Computed values

With DFT (r2SCAN), we obtain for an interstitial metal atom, Zr, in a-SiN:H with hydrogen concentration of 20 at.% (charge 0, mean over cells' lowest sites) (remark: the glass is a bond-switching model; the guest binds to a flaw of the glass in some cells) a Zr Bader charge of 2.35 e and a M_tot of 0.0 Bohr magnetons. With DFT (r2SCAN), we obtain for the F-43m GaAs host with yttrium incorporated at 3.12% of the gallium lattice positions (6.9×10²⁰ cm⁻³) (periodic array of neutral dopants, at the undoped r2SCAN lattice, no spin-orbit coupling) (remark: not checked against measurements) an average energy above the valence band maximum of the Y d level in the conduction band of 2.27 eV, an onset of the Y d band within the conduction band, measured from the valence band top of 2.03 eV, an upper edge of the Y d level in the conduction band relative to the VBM of 2.55 eV, an Y d-level filling in the conduction band of 0.0 % and an Y weight (Y d level in CB) of 33 %. With r²SCAN-D4//ωB97X-D3(BJ), we obtain for the gas-phase ligand exchange MoH2(EtCp)2 + Al(CH3)3 → MoH(EtCp)2(CH3) + AlH(CH3)2 (remark: not checked against measurements) an enthalpy of reaction at 298 K of 84.8 kJ/mol. Calculations on oxygen-vacancy–hydrogen complex near the interface of an amorphous HfO₂ film on amorphous SiO₂ (2.0 Å into the amorphous HfO2 from interface 1) with DFT (r2SCAN) (remark: one site in one model; the defect moves or rebonds away from this site; a lower structure may be missing; not checked against measurements) yield a binding energy of H relative to a free H atom (positive if bound), Fermi level at midgap of amorphous HfO₂ of 2.54 eV. With LAK on r²SCAN geometries, we obtain for a Zn atom (neighbours O at 2.07, 2.10, 2.10 and 2.27 Å; H at 1.66 Å; nearest metal Ga at 3.04 Å; 1.66 Å from the defect) at interstitial H (charge -1; as H on metal; nearest metals Zn at 1.7 Å, Zn at 1.7 Å, Ga at 3.1 Å, Ga at 3.2 Å and Ga at 3.4 Å) in amorphous gallium zinc oxide with an atomic Ga:Zn ratio of 1:1 (remark: such values missed their lab check; a learned potential made the glass; usually not the lowest form at this charge) a QCC C_Q for Zn-67 of -13.1 MHz and a quadrupole asymmetry parameter η of 0.39. Calculations on an O atom (bonded to 1 Si at 1.62 Å and 1 Ga at 1.82 Å with an angle of 125°; 2.7 Å from the defect's centre; 1.0 Å into the amorphous SiO2 from the interface at the Ga face (0001) of GaN) at an O vacancy (charge 0; 0.7 Å into the amorphous SiO2 from the interface at the Ga face (0001) of GaN) in a stack of GaN with SiO₂ films on its polar faces with HSE06 ΔSCF (remark: atoms' shifts narrowly missed their lab check; one small model of the interface) yield an O 1s core-electron binding energy shift (ΔCEBE), zeroed at the interior average of the amorphous SiO₂ film without the defect of -1.75 eV. With PBEsol ΔSCF on r²SCAN+rVV10 geometries, we obtain for an In atom (bonded to 3 N, and to O of the surface) of intact adsorbed In(NMe2)3 on amorphous InGaZnO₄ with a surface OH density of 6.9 nm⁻² (coverage 0.86 per nm²) (remark: not checked against measurements; one small patch, and a learned potential made the glass; the surface is metastable, as it has a lower form) a core-level In 3d5/2 binding-energy shift (relative to In bonded to 3 N in gaseous In(NMe2)3) of -0.09 eV. Calculations on an O atom (bonded to 1 In and 2 Ga; 3.20 Å from the defect) at an O vacancy holding one H (charge +1; as H on metal; the missing O was bonded to 1 In and 2 Ga; nearest metals Ga at 1.6 Å, Ga at 2.0 Å, In at 2.5 Å, Ga at 3.3 Å and Ga at 3.6 Å) in amorphous indium gallium oxide with an atomic In:Ga ratio of 1:5 with LAK on r²SCAN geometries (remark: such values missed their lab check; a learned potential made the glass) yield a ¹⁷O quadrupolar coupling constant C_Q of 4.00 MHz. Calculations on Al(CH₃CH(CH₂)CH₃)(CH₂CHCH₂)(ad) dissociation to Al(CH₃CH(CH₂)CH₃)(ad) + CH₂CHCH₂(ad) over Ni₂Al₃(10-11) with Al termination with r²SCAN+rVV10//rev-vdW-DF2 (remark: this method puts whole depositions too far uphill) yield a ΔE_r (each adsorbed species calculated separately) of -0.59 eV. With r²SCAN ΔSCF on r²SCAN+rVV10 geometries, we obtain for a surface O atom (bonded to Mo of the adsorbate; 0.1 Å above the adsorbate-free surface's top heavy atom) beside intact adsorbed MoF6 on bare (010)-oriented β-Ga₂O₃ surface (coverage 0.73 per nm²) (remark: its lab check passed, but had no case like this; the surface is metastable, as it has a lower form; partly dissociated, with a bond stretched by over 18%; at best metastable, as a reacted form is lower; a bond of the surface opens) a ΔBE_initial(O 1s) vs. substrate peak of 1.10 eV. Calculations on OH/H-terminated Ge(100)-(2×1), one OH and one H per dimer with the OH all on one side of the row, with 0.8 OH per nm² replaced by F (1.28 nm² cell) with rev-vdW-DF2//r²SCAN+rVV10 (remark: r2SCAN+rVV10 missed its lab check on level shifts) yield a vacuum-level shift ΔE_vac from the unmodified surface, with the slab-interior potential as reference of 0.25 eV. With r²SCAN+rVV10, we obtain for the etch step (*Ge)(*Si)GeH2 + H(g) → (*Ge)GeH3 + *Si• (H• breaking the Ge-Si back bond, from the Ge side; once the site has reacted with 1 H2) on Si₀.₅Ge₀.₅(100)-2×1 with one H saturating the dangling bond of each dimer atom (at a site with one Ge that starts bonded to H at 1.53, H at 1.54, Si at 2.39 and Ge at 2.43 Å, whose 2.39 Å bond breaks, 1.22 nm² cell) (remark: not checked against measurements; one random arrangement of the alloy) a reaction energy from separated reactants to product of -0.94 eV. Calculations on Bi on Ti's site in TiB2 in P6/mmm with RPBE on r²SCAN geometries (remark: not checked against measurements; may not be converged with the cell's size) yield a solution energy of Bi relative to bulk Bi and bulk Ti of 10.27 eV. Calculations on the reaction O-Sn(iPr)(NMe2)2* + H2O → O-Sn(iPr)(NMe2)(OH)* + HNMe2 (co-reactant's ligand exchange; following O-H* + Sn(iPr)(NMe2)3 → O-Sn(iPr)(NMe2)2* + HNMe2; the grafted Sn is bonded to one O of the surface) on hydroxylated bixbyite In2O3(111), with 3.4 bridging OH per nm² (1.78 nm² cell) with r²SCAN+rVV10 yield a change in the pre-reaction adsorption energy on including ZPE of 0.12 eV and a zero-point vibrational contribution to the energy of reaction, from isolated reactants to isolated products of 0.13 eV. Calculations on an ordered monolayer of the thiol C11H22S (R-SH → RS* + H*, R = undec-10-enyl, H* on a surface anion) on bare GaN(10-10) surface (2.43 molecules per nm², 2 per cell) with rev-vdW-DF2 yield a count of tail torsion angles in the gauche state of 0 per cell, an average number of molecule–surface bonds of 1.5 per molecule and an average S–Ga bond length (molecule–surface) of 2.42 angstrom. With harmonic transition-state theory on optB88-vdW//rev-vdW-DF2, we obtain for Co(CH₂CHCH₂)(CO)₃(a) → Co(CO)₃(a) + CH₂CHCH₂(a) on the cobalt (0001) surface (remark: the same calculation in rev-vdW-DF2 missed its lab check on barriers; a ligand is bound by another atom than usual; it probably has a faster way to split) a log10 k_f(200 °C) in s⁻¹ of 11.0, a log10 k_f(300 °C) in s⁻¹ of 11.4, a log10 k_f(400 °C) in s⁻¹ of 11.7 and a log10 of the site-normalized backward rate constant in s⁻¹ at unit coverages, 300 °C of 6.7.